Simulation summary

a film of fcc cobalt(111) on rhombohedral boron(10$\bar{1}$1) was studied in r2SCAN+rVV10, where its d$_{min}$ (film–substrate) equals 2.07 Å and its interfacial dipole shift equals 0.291 eV. Within r2SCAN+rVV10, Fm-3m K2Pt(110) on F-43m InAs(110) is found to have a W$_{sep}$ of 0.992 J/m^2, a d$_{min}$ (film–substrate) of 2.42 Å and an interfacial dipole shift of -2.20 eV. Within r2SCAN+rVV10 with HSE06 band edges, orthorhombic tantalum(V) nitride (001) covered by trigonal strontium metaantimonate (10$\bar{1}$1), fit 2 is found to have a valence band offset ΔE$_{v}$ (positive if lower in Ta$_{3}$N$_{5}$) of -2.76 eV and a conduction band offset ΔE$_{c}$ (positive if lower in Ta$_{3}$N$_{5}$) of -0.137 eV. F-43m GaP(110) on P31c Si3N4(10-10) was studied in r2SCAN+rVV10, where its W$_{sep}$ equals 1.47 J/m^2, its d$_{min}$ (film–substrate) equals 2.00 Å and its interfacial dipole shift equals 1.07 eV. a nickel monoaluminide (110) coating on Al-terminated 211 MAX-type Ta$_{2}$AlC(0001) was studied in r2SCAN+rVV10, where its W$_{sep}$ equals 3.25 J/m^2, its work of adhesion (lesser of the work of separation and twice the metal surface energy) equals 3.25 J/m^2 and its metal–substrate distance equals 2.20 Å. a film of monoclinic Co$_{2}$Al$_{9}$(001) on titanium dioxide (110) [P4$_{2}$/mnm] was studied in r2SCAN+rVV10 (remark: this method failed a lab check: work of separation), where its W$_{sep}$ equals 1.71 J/m^2. Within r2SCAN+rVV10 with HSE06 band edges, orthorhombic silicon disulfide (010) covered by cubic barium oxide (100) is found to have a valence band offset ΔE$_{v}$ (positive if lower in SiS$_{2}$) of 2.63 eV and a conduction band offset ΔE$_{c}$ (positive if lower in SiS$_{2}$) of 1.98 eV. Within r2SCAN+rVV10, a film of MAX-phase Ti$_{2}$AlN(0001) on trigonal magnesium bromide (0001) is found to have a d$_{min}$ (film–substrate) of 3.26 Å and an interfacial dipole shift of 1.31 eV. Within r2SCAN+rVV10, a film of rock-salt thorium monoselenide (100) on fcc copper(111) is found to have a W$_{sep}$ of 1.98 J/m^2, a d$_{min}$ (film–substrate) of 2.66 Å and a junction contact potential of -2.36 eV. Within DFT (r2SCAN), Zn$_{2}$CuPS (space group P4$_{2}$/nmc) is found to have a total magnetic moment per atom of 0.00 μB/atom. the interface of In$_{x}$Ga$_{1-x}$As (x = 0.625) with Al$_{0.125}$Ga$_{0.875}$As$_{0.5625}$Sb$_{0.4375}$, (001) orientation, at the in-plane lattice constant of InP was studied in HSE06+SOC, where its conduction band offset ΔE$_{c}$ (positive if lower in In$_{0.625}$Ga$_{0.375}$As) equals 0.575 eV, its valence band offset ΔE$_{v}$ (positive if lower in Al$_{0.125}$Ga$_{0.875}$As$_{0.5625}$Sb$_{0.4375}$) equals -0.268 eV, its calculated E$_{g}$(In$_{0.625}$Ga$_{0.375}$As) equals 0.536 eV and its calculated E$_{g}$(Al$_{0.125}$Ga$_{0.875}$As$_{0.5625}$Sb$_{0.4375}$) equals 0.843 eV. Within DFT (r2SCAN), Ba7SrPb4Ti4O24 (space group P-43m) is found to have a theoretical density of 7.25 g/cm³, an energy above the convex hull of competing phases of 16 meV per atom and an E$_{coh}$ of 5.51 eV per atom. a film of rhombohedral antimony(0001) on fluorite-type mercuric fluoride (111), fit 3 was studied in r2SCAN+rVV10, where its d$_{min}$ (film–substrate) equals 2.01 Å and its interfacial dipole shift equals -1.55 eV. Within DFT (r2SCAN), InZnMgBiO$_{6}$ (space group R3) is found to have an energy above the convex hull of competing phases of 14 meV per atom. Within r2SCAN+rVV10, P63/mmc Cr2AlC(0001) on I-42d CuAlTe2(110) (remark: this method failed a lab check: work of separation) is found to have a W$_{sep}$ of 2.36 J/m^2. the Ba$_{3}$Al–hafnium silicate interface was studied in DFT (r2SCAN) (remark: a learned potential made the glass; this method failed a lab check: effective work function on HfO₂), where its EWF equals 3.67 eV. Within r2SCAN+rVV10, a film of rhombohedral Zr$_{3}$O(10$\bar{1}$1) on CdSb-type zinc monoarsenide (001) (remark: this method failed a lab check: work of separation) is found to have a W$_{sep}$ of 2.60 J/m^2. a film of orthorhombic sodium tetrafluoroaluminate (010) on hexagonal zinc oxide (11$\bar{2}$0) was studied in r2SCAN+rVV10, where its W$_{sep}$ equals 0.458 J/m^2, its d$_{min}$ (film–substrate) equals 2.26 Å and its interfacial dipole shift equals -0.999 eV. Within r2SCAN+rVV10, I4/mmm Ca4Sb2O(001) on Pm-3m CsPbF3(100) is found to have a W$_{sep}$ of 0.814 J/m^2, a d$_{min}$ (film–substrate) of 2.27 Å and an interfacial dipole shift of 3.11 eV. Within r2SCAN+rVV10 with HSE06 band edges, rhombohedral KNdTe$_{2}$(10$\bar{1}$4) covered by rock-salt sodium iodide (110) (remark: 4f levels left out) is found to have a valence band offset ΔE$_{v}$ (positive if lower in KNdTe$_{2}$) of -1.61 eV and a conduction band offset ΔE$_{c}$ (positive if lower in KNdTe$_{2}$) of 1.27 eV. a film of cubic potassium magnesium fluoride (100) on cubic strontium fluoride (110) was studied in r2SCAN+rVV10, where its W$_{sep}$ equals 1.13 J/m^2, its d$_{min}$ (film–substrate) equals 2.02 Å and its interfacial dipole shift equals 1.50 eV. ZnBaO$_{2}$ (space group P3$_{1}$21) was studied in DFT (r2SCAN), where its theoretical density equals 5.80 g/cm³, its energy above the convex hull of competing phases equals -11 meV per atom and its E$_{coh}$ equals 4.56 eV per atom. Within DFT (PBEsol), a (201)-oriented surface of Zr$_{3}$P (space group Pnma) is found to have an electron work function of 3.70 eV. a film of hexagonal titanium(0001) on cubic ceria(111) was studied in r2SCAN+rVV10, where its d$_{min}$ (film–substrate) equals 1.98 Å and its interfacial dipole shift equals 0.303 eV.